ordered CuI₀.₇₅Br₀.₂₅ (P4̄3m) | PET-OMAD-S (machine-learned potential) | transverse sound velocity v_t of the polycrystalline aggregate 1.616 km/s | Debye temperature (elastic) 184.7 K
K4BrF3 (Pm-3m) | r²SCAN+D3(BJ) (remark: doubtful: it includes the strain energy of another functional's geometry) | formation enthalpy -2.58 eV/atom
Zn₂SO (P4̄m2) | PET-OMAD-S (machine-learned potential) | VRH shear modulus G 35.70 GPa | Young's modulus (Voigt–Reuss–Hill average) 95.85 GPa | max. Γ phonon freq. (computed cell) 428.2 cm-1 | polycrystalline Poisson's ratio ν (Hill average) 0.343 | longitudinal sound velocity v_l (polycrystalline) 5.513 km/s | transverse sound velocity v_t of the polycrystalline aggregate 2.699 km/s
CaMg₂Sb₂ (P3̄m1) | rev-vdW-DF2 | m_h* (harmonic average over directions) 0.197 m₀